Computed values

WMo2 (space group Fmmm), (001) surface, 20.0 Å film by PW91 => surface energy 2.92 J/m2
NiPtGeSi (space group P21), (100)-oriented surface, 9.7 Å thick by PET-OMat-S (machine-learned potential) => surface energy 0.69 J/m2